Computed values

We ran vdW-DF-cx on Lu4 S3 Se1 Te3 [C2, monoclinic] and found that its E_f is -1.70 eV/atom.
When Ga1 Ge1 Nb2 Sb2 [P-4m2, tetragonal] is calculated with DFT (PBEsol), the E_f is -0.41 eV/atom.
We ran r2SCAN+SOC on As2 Bi2 Ti1 Zr3 [P3m1, trigonal] and found that its E_f is -0.89 eV/atom.
When WRu2Pt [P4/mmm] is calculated with DFT (PBEsol), the E_f is -0.18 eV/atom.
We ran DFT (r2SCAN) on Au2 Pt1 [I4/mmm, tetragonal] and found that its E_f is 0.03 eV/atom.
When SrLaAg2Ge2 [P-3m1] is calculated with DFT (r2SCAN), the E_f is -0.61 eV/atom.
When Ag2 I4 Se1 [I4/m, tetragonal] is calculated with WC (remark: doubtful: it includes the strain energy of another functional's geometry), the E_f is -0.24 eV/atom.
When In3 Pd2 Ti1 Zr2 [Amm2, orthorhombic] is calculated with hybrid DFT (HSE06) (remark: doubtful: the cell isn't fully relaxed), the E_f is -0.57 eV/atom.
When Ag2 Be1 O4 Sn1 [I-4, tetragonal] is calculated with DFT (PBEsol), the E_f is -1.19 eV/atom.
We ran vdW-DF-cx on Au1 Ca2 Si1 [Fm-3m, cubic] and found that its E_f is -0.59 eV/atom.
When Br2 Cl4 Rb2 Zr1 [I4/mmm, tetragonal] is calculated with GAM, the E_f is -1.79 eV/atom.
We ran BEEF-vdW on Cd1 S2 Zn1 [Cm, monoclinic] and found that its E_f is -0.77 eV/atom.